We ran r²SCAN on HfCoSi [No. 62] and found that its elastic shear modulus is 106 GPa, its Young's modulus is 266 GPa, its Poisson's ratio is 0.26, its theoretical density is 10.3 g/cc, its bulk modulus (K) is 180 GPa and its universal anisotropy index A^U is 0.44. We ran r²SCAN on Sc6Mg5In [Cmmm] and found that its elastic shear modulus is 34.1 GPa, its Young's modulus is 84.9 GPa, its Poisson's ratio is 0.24, its theoretical density is 3.05 g/cc, its bulk modulus (K) is 55.3 GPa and its universal anisotropy index A^U is 3.6. We ran r²SCAN on Sc$_{2}$MnInC [No. 123] and found that its elastic shear modulus is 80.3 GPa, its Young's modulus is 191 GPa, its Poisson's ratio is 0.19, its theoretical density is 5.34 g/cc, its bulk modulus (K) is 104 GPa and its universal anisotropy index A^U is 0.20. When Nb$_{2}$S$_{9}$ [No. 2] is calculated with r2SCAN+rVV10, the elastic shear modulus is 11.5 GPa, the Young's modulus is 29.3 GPa, the Poisson's ratio is 0.27, the theoretical density is 3.20 g/cc, the bulk modulus (K) is 17.1 GPa and the universal anisotropy index A^U is 4.1. When Sc$_{3}$Rh$_{2}$Ga$_{4}$ [No. 12] is calculated with r²SCAN, the elastic shear modulus is 50.5 GPa, the Young's modulus is 132 GPa, the Poisson's ratio is 0.31, the theoretical density is 6.74 g/cc, the bulk modulus (K) is 110 GPa and the universal anisotropy index A^U is 0.64. When SrCaCo [No. 12] is calculated with r2SCAN+rVV10, the elastic shear modulus is 10.2 GPa, the Young's modulus is 25.9 GPa, the Poisson's ratio is 0.27, the theoretical density is 3.04 g/cc, the bulk modulus (K) is 17.4 GPa and the universal anisotropy index A^U is 3.9. We ran r²SCAN on Li$_{2}$AgSn [No. 216] and found that its elastic shear modulus is 25.7 GPa, its Young's modulus is 66.3 GPa, its Poisson's ratio is 0.29, its theoretical density is 5.70 g/cc, its bulk modulus (K) is 52.1 GPa and its universal anisotropy index A^U is 3.8. When TaCoIr$_{2}$ [No. 123] is calculated with r²SCAN, the elastic shear modulus is 159 GPa, the Young's modulus is 401 GPa, the Poisson's ratio is 0.26, the theoretical density is 18.4 g/cc, the bulk modulus (K) is 277 GPa and the universal anisotropy index A^U is 0.61.